Formula	Space group	System	Method	Remark	Result
ZrO2	Pca21	+1.2% shear strain between [001] and [010]	BLYP	-	elastic strain energy 0.393 meV/atom; shear stress component 0.872 GPa
NiAs-type SnCu	P63/mmc	+2% biaxial strain in the (0001) plane	DFT (PBEsol)	doubtful	elastic strain energy 8.161 meV/atom
scheelite SrWO4	I41/a	+0.8% uniaxial strain along [110]	DFT (PBEsol)	-	elastic strain energy 0.266 meV/atom; uniaxial normal stress (compression negative) 0.733 GPa
Mg$_2$CdHg$_4$S$_7$	R3m, rhombohedral	biaxial ε$_∥$ = +1%, (0001) plane	r2SCAN meta-GGA	-	elastic strain energy 1.519 meV/atom; mean in-plane stress σ$_∥$ (positive = tensile) 0.968 GPa